DFT results

NiSi in Pnma, randomly placed Pd atoms on Ni sites, 3.1 per 100 lattice sites, or 6% of the Ni sites by LDA on PBEsol geometries => Fermi-level DOS per atom 0.27 states/(eV atom)
4H-silicon carbide, titanium atom occupying a silicon lattice site paired with a fluorine atom occupying a carbon lattice site (Ti_Si–F_C), 4H polytype, charge 0, spin 1/2, on the hexagonal site of Si and the quasi-cubic site of C, about Cs symmetry, nucleus: Si with 4 C at 1.87 to 1.90 Å, 3.25 Å from the atom with the most spin, mean of 2 alike by DD-PBE0 on HSE06 geometries (remark: the isotropic part lacks core polarization) => A_iso(²⁹Si) -9.33 MHz, A_dip(²⁹Si) (A∥ = A_iso + 2A_dip) -0.60 MHz